Relaxed structures from a DFT study of these cases:
- W on Zn's site with added H near the interface of amorphous HfO2 on amorphous InGaZn4O7
- W on Zn's site near the interface of amorphous HfO2 on amorphous InGaZn4O7

They can include metastable forms and reference structures, such as a clean host or a free molecule. Learned potentials proposed many of the starting structures, and made any amorphous part.

A periodic cell (Ga11Hf40In11O157Zn44), relaxed in r2SCAN:
263
Lattice="11 0 0 0 11 0 0 0 26.5684" pbc="T T T"
O 4.387 8.514 0.215
O 10.967 7.044 0.546
O 2.969 6.398 0.675
O 9.736 9.425 0.825
In 1.454 2.438 0.866
O 6.763 8.885 0.972
Zn 0.191 10.698 1.05
Zn 7.356 7.031 1.125
O 6.189 5.475 1.314
Zn 5.912 1.712 1.466
O 1.297 4.408 1.495
Zn 2.865 8.276 1.517
O 5.159 10.905 1.548
O 1.862 9.87 1.556
In 8.008 10.423 1.588
O 10.857 1.495 2.015
Zn 4.452 5.957 2.005
O 7.83 1.377 2.243
Zn 10.18 7.86 2.179
Zn 3.319 10.982 2.207
O 2.622 1.787 2.489
O 5.39 3.174 2.576
Zn 5.544 9.068 2.576
O 8.886 4.072 2.7
Zn 6.911 4.303 2.723
Ga 9.302 2.309 2.768
O 8.438 7.208 2.781
O 4.243 7.729 2.941
Zn 1.494 5.138 3.229
O 3.476 5.349 3.622
O 7.043 9.929 3.604
Zn 0.981 1.781 3.73
O 0.126 6.475 3.657
In 3.735 3.148 3.755
O 10.25 9.139 3.9
In 9.023 5.683 4.139
O 3.978 10.545 4.06
O 1.71 3.471 4.426
Zn 5.776 0.158 4.467
O 9.954 1.842 4.505
Zn 8.216 8.697 4.512
O 7.065 4.862 4.637
O 2.192 8.34 4.609
Ga 3.592 6.973 4.678
Zn 10.136 10.906 4.712
Ga 0.406 7.933 4.769
O 1.234 0.251 5.129
O 5.039 2.011 5.053
Ga 2.732 10.008 5.232
Zn 6.374 3.325 5.504
O 8.263 7.186 5.688
O 5.03 7.359 5.798
Zn 1.013 4.658 5.868
O 10.014 4.945 5.88
Zn 9.535 3.037 6.11
O 2.359 6.057 6.144
Zn 6.513 6.116 6.135
O 8.853 10.363 6.07
O 5.974 10.783 6.473
O 0.081 7.95 6.583
Ga 1.126 1.327 6.671
O 7.753 2.382 6.715
Zn 4.644 1.301 6.799
O 0.436 2.994 6.9
O 5.31 4.461 6.868
Zn 5.301 8.921 6.922
Ga 7.675 0.478 6.957
O 3.277 9.485 6.956
O 2.807 1.113 7.38
Zn 3.669 5.301 7.419
In 9.429 6.573 7.361
Zn 10.156 9.587 7.358
Zn 1.915 7.7 7.525
O 10.988 0.344 7.752
O 7.545 5.608 7.996
O 5.145 2.028 8.537
In 6.483 3.71 8.469
Ga 2.649 10.531 8.529
Zn 0.641 3.96 8.655
O 10.721 5.66 8.743
O 3.359 6.887 8.651
O 6.149 8.343 8.715
O 9.335 8.438 8.731
O 7.716 0.251 8.765
O 2.594 4.177 8.887
O 1.43 9.169 8.858
Zn 3.274 2.397 9.292
Ga 0.193 0.999 9.484
Zn 4.323 8.353 9.541
Zn 5.776 0.532 9.559
O 4.159 10.313 9.691
O 2.005 0.852 9.839
O 10.698 2.707 9.767
In 6.791 6.472 9.773
In 7.724 9.373 9.928
O 5.286 5.014 10.083
In 10.901 9.006 10.264
O 7.236 3.144 10.36
In 3.23 5.638 10.373
Zn 8.253 1.411 10.524
Ga 10.363 5.968 10.518
O 10.089 0.017 10.55
O 8.527 5.995 10.916
O 0.642 7.21 11.014
O 6.877 0.028 11.086
O 3.973 2.201 11.159
O 3.757 7.592 11.322
Zn 5.561 3.404 11.415
O 6.665 7.867 11.373
O 9.134 8.836 11.473
In 3.365 0.126 11.641
Zn 10.889 2.766 11.701
Zn 8.538 4.191 11.735
O 10.658 4.691 11.796
O 9.048 2.257 12.138
Zn 2.043 8.144 12.132
O 1.634 10.019 12.085
O 2.531 4.921 12.2
Ga 5.188 8.077 12.445
Zn 9.519 10.524 12.396
Zn 2.744 2.925 12.544
Zn 8.31 7.517 12.657
O 4.855 9.855 12.804
Zn 6.417 0.057 12.963
O 1.017 2.016 13.017
Zn 0.79 5.565 13.119
O 5.047 4.001 13.201
O 3.603 0.998 13.607
O 8.301 0.27 13.69
O 6.423 1.892 13.723
O 8.101 4.195 13.687
O 5.338 6.761 13.739
Zn 3.667 5.324 13.794
O 1.577 7.288 13.778
Zn 0.978 10.825 13.812
Ga 8.303 2.211 13.889
Zn 6.424 5.072 14.039
O 9.398 6.611 14.024
O 10.286 9.735 14.026
O 7.453 8.634 14.224
Zn 10.737 7.925 14.41
O 2.847 3.329 14.575
Hf 4.737 2.366 14.687
O 0.139 4.651 14.728
Zn 3.906 10.457 14.806
Hf 0.852 2.761 14.971
O 2.01 9.8 15.208
O 9.64 2.611 15.284
Hf 9.217 5.019 15.328
O 4.328 8.628 15.338
Hf 8.49 10.032 15.32
Hf 6.11 7.766 15.545
O 0.641 0.87 15.581
O 3.127 5.889 15.582
Hf 2.452 7.799 15.644
O 7.153 5.999 15.691
O 5.047 3.902 16.044
O 4.896 0.796 16.065
O 7.738 0.756 16.235
O 0.533 7.585 16.228
O 7.881 3.804 16.436
O 6.836 9.377 16.595
O 9.882 9.469 16.633
O 1.639 3.282 16.836
Hf 3.26 4.497 17.018
Hf 0.975 10.403 16.956
Hf 8.769 2.148 17.306
O 9.598 5.861 17.295
O 5.277 6.78 17.255
Hf 6.468 4.891 17.43
Hf 6.101 0.06 17.488
O 2.571 8.683 17.554
Hf 10.308 7.665 17.779
O 2.05 0.669 17.987
O 10.367 0.816 18.03
O 10.198 3.35 18.314
O 2.826 6.02 18.316
Hf 0.955 2.221 18.495
O 4.809 4.214 18.461
Hf 4.051 7.736 18.533
O 4.939 9.771 18.645
O 7.6 3.203 18.733
O 7.743 0.525 18.756
O 8.692 8.549 18.806
O 0.205 9.427 18.755
O 7.464 5.897 18.92
O 5.265 1.457 19.139
O 2.325 3.652 19.255
Hf 9.08 4.733 19.363
O 0.476 6.964 19.386
Hf 9.449 10.483 19.487
O 5.6 7.458 19.909
Hf 4.231 3.135 20.055
Hf 1.825 5.498 20.111
Hf 7.649 7.643 20.253
Hf 4.46 10.853 20.309
Hf 1.146 8.709 20.391
O 2.506 10.209 20.4
O 0.808 1.863 20.502
Hf 7.265 1.929 20.461
O 2.932 7.489 20.456
O 9.146 1.15 20.725
O 10.91 4.589 20.664
O 9.011 6.348 20.884
O 8.551 3.659 21.012
O 3.473 1.488 21.122
O 5.89 3.364 21.115
O 8.535 9.43 21.134
O 10.985 10.299 21.083
O 6.267 0.28 21.24
O 3.576 4.895 21.161
Hf 10.27 2.631 21.57
Hf 4.756 7.375 21.736
Hf 1.729 0.544 21.817
O 4.656 9.439 21.858
O 10.987 7.917 22.067
O 6.748 8.036 22.197
O 1.419 5.888 22.267
Hf 10.21 5.8 22.44
O 5.815 5.845 22.631
O 7.521 2.172 22.744
Hf 9.842 9.732 22.772
Hf 6.421 10.054 22.829
O 10.962 1.127 22.902
O 1.824 9.603 22.933
O 1.827 3.242 22.99
Hf 6.653 3.991 22.953
Hf 3.063 4.669 23.144
O 10.366 3.85 23.214
O 3.538 7.131 23.341
O 8.314 5.407 23.439
Hf 1.516 7.623 23.5
O 8.252 10.726 23.547
O 4.696 3.448 23.663
O 2.422 0.927 23.765
O 8.877 8.133 23.752
Hf 7.126 7.01 24.083
O 5.684 0.442 24.217
Hf 0.622 2.392 24.482
O 10.966 6.599 24.491
O 5.924 8.739 24.546
O 10.877 9.513 24.623
Hf 7.777 1.4 24.674
Hf 4.093 1.841 24.867
Zn 9.217 4.034 24.926
O 2.479 5.597 24.886
O 9.592 1.962 25.024
O 7.291 3.513 24.976
Hf 1.895 10.354 24.967
O 5.613 6.013 25.245
O 2.209 8.347 25.284
Hf 3.943 7.09 25.493
O 2.453 2.808 25.636
Hf 9.873 8.02 25.632
O 0.032 3.979 25.777
O 3.67 10.963 25.792
O 8.185 6.974 25.91
O 0.847 0.774 26.024
Hf 5.53 10.075 26.139
O 7.285 0.23 26.291
O 5.235 2.49 26.346
Zn 5.976 4.324 26.258
Hf 1.12 5.565 26.429
